Calculated properties

compound  case  method  remark  Et − Ev (+2/0), 4H-SiC [eV]
a C vacancy near the interface of SiO2 on 4H-SiC(11-20)  3.8 Å into the 4H-SiC from interface 2, at a site bonded to 4 Si  r²SCAN  one site in one model; includes a wider rearrangement of the stack; the same calculation in HSE06 missed its lab check  0.87